Calculated properties

r²SCAN+D4 predicts that ordered AlP0.8Sb0.2 in Imm2 has a hole conductivity effective mass (directional harmonic mean) of 0.347 m0.

r2SCAN meta-GGA predicts that germanium carbide in R-3m ((0001)-plane biaxial strain: -1.5%) has a lattice parameter along the a axis of 3.180 Å, a c lattice constant of 16.44 Å, a mass density of 5.859 g/cm³, a mean nearest-neighbor separation of 1.773 Å, a shortest Ge nearest-neighbour distance of 1.974 Å and a first-shell Ge bond distance (max.) of 1.974 Å.

BEEF-vdW gives AgGa2AsSe2 in I-4m2 a lowest Γ-point phonon frequency excluding acoustic modes (imaginary reported as negative) of 17.65 cm^-1.

DFT-LDA predicts that NiGeO3 in R3c (remark: not the ground state; doubtful) has a hole conductivity effective mass (directional harmonic mean) of 2.550 m0.

r2SCAN meta-GGA gives HfTiTaSn in P4mm a ρ(300 K) of 33.0 micro-ohm cm.

r2SCAN meta-GGA gives Ir3In2Al in P4/mmm a volume of 15.7 Å^3/atom.

MGGAC predicts that CrMo4 in R-3m has a density of states within about 0.2 eV of the Fermi energy of 0.628 states/eV per atom.

PET-OMAD-S (machine-learned potential) predicts that MgHfSiO5 in Cc (at 8 GPa) has a volume of 11.4 Å^3/atom.

HSE06 hybrid DFT predicts that Ba2Mg2Al5Ga in C222 has a density of states within about 0.4 eV of the Fermi energy of 0.300 states/eV per atom, an ω_max(Γ) of the simulation cell of 329.6 cm^-1 and a ΔE_mix vs. I-4m2 BaMgGa3 and I-4m2 BaMgAl3 of 14.18 meV atom⁻¹.

optB88-vdW predicts that PoAl2S4 in I4/m has a bulk modulus B of 30 GPa.

DSH predicts that Al2GaB2P5 in Cm ([010] axis strained by +4.5%, remaining dimensions unchanged) has a computed Eg^dir of 1.617 eV.

r²SCAN+SOC predicts that AlAgCu4 in F-43m has a volume of 13.2 Å^3/atom.

SevenNet-l3i5 (machine-learned potential) gives lutetium orthotantalate in Cmc21 a lowest Γ-point phonon frequency excluding acoustic modes (imaginary reported as negative) of 64.56 cm^-1.

AM05 predicts that MgNi2Al in P4/mmm (uniaxially strained by +1.5% along [110]) has a lowest Γ-point phonon frequency excluding acoustic modes (imaginary reported as negative) of 170.1 cm^-1.

GGA-PBEsol predicts that Ti3Ta3Al2C4 in P3m1 has a bulk modulus B of 201 GPa.

AM05 predicts that L12 CrNi3 in Pm-3m has a density of states within about 0.2 eV of the Fermi energy of 1.123 states/eV per atom, an average electron speed at the Fermi level of 2.075 10⁵ m/s, a spin polarisation in the vicinity of the Fermi level of 82.03 % and a highest spin magnetic moment among all atomic sites of 2.047 Bohr magnetons.

r2SCAN meta-GGA gives CsCuC2 in P4/mmm a formation enthalpy of 0.17 eV/atom.

DFT-LDA predicts that Nb4N5 in I4/m ((001)-plane biaxial strain: +1.6%) has a computed energy gap of 0.00 eV.

r2SCAN meta-GGA predicts that fluorite-type PtGa2 in Fm-3m (uniaxially strained by -1% along [001]) has a density of states within about 0.2 eV of the Fermi energy of 0.354 states/eV per atom, an average electron speed at the Fermi level of 11.30 10⁵ m/s, a free-carrier plasma energy averaged over all directions of 8.486 eV, a Drude ħω_p (ab-plane component) of 8.554 eV, an intraband plasma energy for polarisation parallel to the c axis of 8.348 eV and a ρ × λ (directional average) of 8.132 10⁻¹⁶ Ω m².

r2SCAN meta-GGA predicts that Mg3MoP4 in Pmn21 has a formation enthalpy of -0.39 eV/atom.

GGA-PBEsol predicts that Be3Cd2Zn2Se7 in R3m has a me* of 0.14 m0.

GGA-PBEsol gives ordered In0.5Ga0.5Ni in P4/mmm a density of states within about 0.2 eV of the Fermi energy of 0.438 states/eV per atom, an average electron speed at the Fermi level of 6.426 10⁵ m/s, a modulus of rigidity (Hill average) of 51.83 GPa, an E_VRH of 139.5 GPa, a c11 of 192.8 GPa and a c12 of 137.6 GPa.

GGA-PBEsol predicts that Pd2SO in Fmmm has a density of states within about 0.4 eV of the Fermi energy of 0.302 states/eV per atom, a modulus of rigidity (Hill average) of 23.02 GPa, an E_VRH of 65.36 GPa, an ω_max(Γ) of the simulation cell of 486.4 cm^-1, a ΔE_mix vs. P42/mmc PdO and P42/mmc PdS of 72.54 meV atom⁻¹ and an isotropic Poisson ratio (VRH) of 0.420.

HSE06 hybrid DFT gives RbZnAuS2 in Cmme a computed Eg^dir of 2.821 eV.

TASK gives ordered Ga0.75Al0.25Sb0.5As0.5 in Pm a me* of 0.09 m0.

r2SCAN meta-GGA predicts that SrPb5Te6 in C2/m has a me* of 0.18 m0.

vdW-DF-C09 gives Sr2IrH5 in I4mm (remark: without LO-TO splitting) an ω_max(Γ) of 1931 cm^-1.

r2SCAN meta-GGA gives InGaAlAs3 in C2221 a lowest Γ-point phonon frequency excluding acoustic modes (imaginary reported as negative) of 60.51 cm^-1, a directionally averaged lattice thermal conductivity κL at 300 K of 18.64 W/(m·K) and an average lattice thermal conductivity of the isotopically pure crystal at 300 K of 18.73 W/(m·K).

WC predicts that Y2PtTe in R-3m has a density of states within about 0.2 eV of the Fermi energy of 0.583 states/eV per atom and an average electron speed at the Fermi level of 3.468 10⁵ m/s.

HSE06 hybrid DFT gives AgMn2InTe4 in I-42m ((001)-plane biaxial strain: +1.5%) a computed energy gap of 2.00 eV.

GGA-PBEsol predicts that ordered Ta0.5Nb0.5Au4 in Cmmm has a density of states within about 0.2 eV of the Fermi energy of 0.449 states/eV per atom.

AM05 predicts that CdTiN2 in R-3m has a hole conductivity effective mass (directional harmonic mean) of 0.313 m0.